DFT results

DFT-PBEsol run on HfNbTa2Ge2 in Cmcm finished: transverse sound velocity vt of the polycrystalline aggregate = 2.274 km/s, elastic-constant Debye temperature TD = 293.3 K